First-principles data

Task: estimate the TASK result for O_i near the a-HfO2/a-InGaZn4O7 interface (layer: amorphous HfO2, distance from interface 1: 2.4 Å, bonded atoms: 3 Hf + 1 O (charge +2), 4 Hf (charge -2)) (remark: one site in one model; a metastable level in HSE06; the glass itself may hold the carrier; includes a wider rearrangement of the stack; the defect moves or rebonds away from this site; not converged with the cell's size; the same calculation in HSE06 missed its lab check).
Answer: Fermi level above the amorphous InGaZn4O7 VBM at which charge states -1 and -2 have equal formation energy 0.34 eV